Simulation summary

AlCl₂I adsorbed on the (100) facet of NiAl with Al as the terminating layer by rev-vdW-DF2 (remark: this method missed its lab check on binding energies; some starts fell apart, so it may be short-lived) -> free energy of adsorption with harmonic vibrational contributions at 200 °C and 10 Pa -1.58 eV, free energy of adsorption with harmonic vibrational contributions at 300 °C and 10 Pa -1.32 eV, free energy of adsorption with harmonic vibrational contributions at 400 °C and 10 Pa -1.06 eV
Al(CH₃)₂Cl adsorbate on Al/Cu-terminated η2-CuAl(001) slab (axes b < c < a) by rev-vdW-DF2 (remark: this method missed its lab check on binding energies) -> free energy of adsorption with harmonic vibrational contributions at 200 °C and 10 Pa -0.22 eV, free energy of adsorption with harmonic vibrational contributions at 300 °C and 10 Pa 0.06 eV, free energy of adsorption with harmonic vibrational contributions at 400 °C and 10 Pa 0.34 eV
CH₃N(CH₃)CH₂C(CH₃)O adsorbed on the (10-11) facet of Ni₂Al₃ with Al as the terminating layer by r2SCAN+rVV10//rev-vdW-DF2 (remark: the same calculation in rev-vdW-DF2 missed its lab check on binding energies) -> free energy of adsorption with harmonic vibrational contributions at 200 °C and 10 Pa -1.72 eV, free energy of adsorption with harmonic vibrational contributions at 300 °C and 10 Pa -1.39 eV, free energy of adsorption with harmonic vibrational contributions at 400 °C and 10 Pa -1.06 eV
Si₂Cl₆ adsorbed on the TiSi₂ (131) facet terminated by silicon and titanium (C54 structure, a axis shortest, c axis longest) by r2SCAN+rVV10//rev-vdW-DF2 (remark: the same calculation in rev-vdW-DF2 missed its lab check on binding energies) -> free energy of adsorption with harmonic vibrational contributions at 200 °C and 10 Pa 0.11 eV, free energy of adsorption with harmonic vibrational contributions at 300 °C and 10 Pa 0.37 eV, free energy of adsorption with harmonic vibrational contributions at 400 °C and 10 Pa 0.63 eV